First-principles data

- the third intermediate in the aqueous cleavage of the In-O bond of In(OH)2(H2O)-OSi(OH)3 (a cluster model of a silicate of In) by HF2⁻, 3 further explicit waters, etchant at 1 mol/L, a path on which the metal first binds the new group; at this point: with the bond whole and a new group other than water on the metal: B3LYP-D4/C-PCM indium–oxygen separation along the bond to the leaving group 2.327 Å
- transition state in the aqueous cleavage of the In-O bond of In(OH)2(H2O)-OSn(OH)3 (a cluster model of an oxide of In, Ga, Zn or Sn, such as IGZO or ITO) by water, 3 further explicit waters, in pure water, hydrolysis; at this point: In-O breaks: B3LYP-D4/C-PCM indium–oxygen separation along the bond to the leaving group 3.076 Å, modulus of the imaginary frequency ω$_{i}$ 47 cm⁻¹
- first transition state in the aqueous cleavage of the In-O bond of In(OH)2(H2O)-OSi(OH)3 (a cluster model of a silicate of In) by HF2⁻, 3 further explicit waters, etchant at 1 mol/L, a path on which the metal first binds the new group; at this point: In-F forms: B3LYP-D4/C-PCM indium–oxygen separation along the bond to the leaving group 2.091 Å, modulus of the imaginary frequency ω$_{i}$ 96 cm⁻¹, forming In–F bond distance 2.639 Å, angle between the forming bond and the leaving-group bond 82 °